| compound | case | theory | remark | net Bader charge of the copper atom in the ground state [e] | final-state partial charge on Cu from Bader analysis, including the charge of the core hole [e] |
|---|---|---|---|---|---|
| bare Cu(111) | surface Cu atom (bonded to 9 Cu, and to Al of the adsorbate; level with the adsorbate-free surface's top heavy atom) beside intact adsorbed AlH3(NMe3), coverage 1.14 per nm² | r²SCAN on r²SCAN+rVV10 geometries | at best metastable, as a reacted form is lower | -0.11 | 0.38 |